Simulation summary

crystal & space group & system & functional & result \\
\hline
Y6MnBi2 & P-62m & double counting: fixed, kelvin: 600 & r2SCAN+DMFT at 600 K with a fixed double counting, paramagnetic & band gap of the paramagnetic state from DMFT 0.0 eV \\
MnFe$_4$Si$_3$ & Amm2 & double counting: fixed, kelvin: 600 & r2SCAN+DMFT at 600 K with a fixed double counting, paramagnetic & band gap of the paramagnetic state from DMFT 0.0 eV \\
Heusler Co$_2$ZrSn & Fm$\bar{3}$m & double counting: fixed, kelvin: 600 & r2SCAN+DMFT at 600 K with a fixed double counting, paramagnetic & band gap of the paramagnetic state from DMFT 0.0 eV \\
MnCo3B4 & Pm & double counting: fixed, kelvin: 300 & r2SCAN+DMFT at 300 K with a fixed double counting, paramagnetic & band gap of the paramagnetic state from DMFT 0.0 eV; largest long-time local moment (z component, paramagnetic DMFT) 0.48 μ_B; maximum DMFT instantaneous local moment √⟨m_z²⟩ 2.01 μ_B \\